Computed values

bismuth at the Σ7 (111) twist boundary in face-centered cubic copper, on the Cu site under the strongest compression, 1 solute/1.16 nm² / DFT-r2SCAN (remark: this method missed its lab check) / segregation energy from a substitutional site in bulk Cu (negative if bound): -0.04 eV
Pd at the coincidence boundary between Cu (111) and hexagonal wurtzite AlN (000$\bar{1}$) terminated by N, solute coverage 1 atom per 0.72 nm², 13:9 coincidence cell, 13.9° rotation, AlN strained -2.2% and -2.2% / RPBE (remark: not checked against measurements; an idealized interface, with no sites tried inside the AlN; the cell's two interfaces act on each other across the thin layer) / segregation energy from a substitutional site in bulk Cu (negative if bound) (most stable site): -0.10 eV